Calculated properties

La2FeGaO6 (P2_1/c); r²SCAN+U shifted to the HSE06 gap; refractive index in the long-wavelength limit 2.14; high-frequency dielectric constant ε_∞ 4.58; RI at 589 nm 2.20; long-wavelength birefringence 0.030; Δn(589 nm) 0.032; Abbe number V_d 27
Hf5Fe6Al (Immm); r2SCAN meta-GGA; product of resistivity and electron mean free path along the least favourable axis 28.5 ×10⁻¹⁶ Ω m²
C10H10N2O7S2Zn2 (C2/c); r²SCAN+rVV10; zz component of the N electric-field-gradient tensor in its principal axis system -6.15 ×10²¹ V/m²; η of the EFG at N 0.15; magnitude of the N quadrupole coupling constant 3.04 MHz; highest nuclear quadrupole resonance frequency of nitrogen 2.40 MHz; zz component of the Zn electric-field-gradient tensor in its principal axis system 2.84 ×10²¹ V/m²; η of the EFG at Zn 0.52
Co3Ga5 (P-4n2); r2SCAN meta-GGA; spin polarization at the Fermi level 5 %